Calculated properties

formula; symmetry; method; result
KLiMg3O4; Cm; Boltzmann equation in r2SCAN; "r2SCAN coherence fraction κ_C/(κ_P + κ_C) at 300 K 7 %; directionally averaged lattice thermal conductivity κ_L at 300 K from the r2SCAN phonon BTE 5.71 W m⁻¹ K⁻¹; κ_ph anisotropy ratio (max/min, 300 K, r2SCAN-BTE) 1.89; r2SCAN BTE phonon thermal conductivity κ_ph in the direction of poorest heat conduction at 300 K 3.98 W m⁻¹ K⁻¹; mean relative phonon linewidth at 300 K (r2SCAN) 1.9 %"
La2MgPtO6; P21/c; r²SCAN; "r2SCAN coherence fraction κ_C/(κ_P + κ_C) at 300 K 7 %; mean relative phonon linewidth at 300 K (r2SCAN) 2.2 %; lattice contribution to the thermal conductivity at 300 K, maximized over direction (Boltzmann equation, r2SCAN functional) 5.54 W m⁻¹ K⁻¹; phonon mean free path at 50% cumulative lattice thermal conductivity at 300 K (BTE, r2SCAN) 57.5 nm; average lattice thermal conductivity κ_L at 300 K without isotope scattering (Boltzmann transport equation, r2SCAN) 5.04 W m⁻¹ K⁻¹; four-phonon scattering fraction for heat-carrying modes at 300 K from the Boltzmann transport equation with r2SCAN 5 %"
CsNbMoN4; P31c; r²SCAN; "r2SCAN coherence fraction κ_C/(κ_P + κ_C) at 300 K 22 %; mean relative phonon linewidth at 300 K (r2SCAN) 5.2 %; lattice contribution to the thermal conductivity at 300 K, maximized over direction (Boltzmann equation, r2SCAN functional) 2.79 W m⁻¹ K⁻¹; phonon mean free path at 50% cumulative lattice thermal conductivity at 300 K (BTE, r2SCAN) 2.6 nm; average lattice thermal conductivity κ_L at 300 K without isotope scattering (Boltzmann transport equation, r2SCAN) 2.00 W m⁻¹ K⁻¹; four-phonon scattering fraction for heat-carrying modes at 300 K from the Boltzmann transport equation with r2SCAN 30 %"
Na3AgO2; No. 72; r²SCAN; "r2SCAN coherence fraction κ_C/(κ_P + κ_C) at 300 K 8 %; κ_ph anisotropy ratio (max/min, 300 K, r2SCAN-BTE) 1.31; r2SCAN BTE phonon thermal conductivity κ_ph in the direction of poorest heat conduction at 300 K 3.61 W m⁻¹ K⁻¹; mean relative phonon linewidth at 300 K (r2SCAN) 3.5 %; lattice contribution to the thermal conductivity at 300 K, maximized over direction (Boltzmann equation, r2SCAN functional) 4.71 W m⁻¹ K⁻¹; phonon mean free path at 50% cumulative lattice thermal conductivity at 300 K (BTE, r2SCAN) 25.4 nm"
Cs2Cu2SnS4; No. 70; r²SCAN; "r2SCAN coherence fraction κ_C/(κ_P + κ_C) at 300 K 23 %; mean relative phonon linewidth at 300 K (r2SCAN) 5.2 %; lattice contribution to the thermal conductivity at 300 K, maximized over direction (Boltzmann equation, r2SCAN functional) 0.80 W m⁻¹ K⁻¹; phonon mean free path at 50% cumulative lattice thermal conductivity at 300 K (BTE, r2SCAN) 7.4 nm; average lattice thermal conductivity κ_L at 300 K without isotope scattering (Boltzmann transport equation, r2SCAN) 0.50 W m⁻¹ K⁻¹; four-phonon scattering fraction for heat-carrying modes at 300 K from the Boltzmann transport equation with r2SCAN 15 %"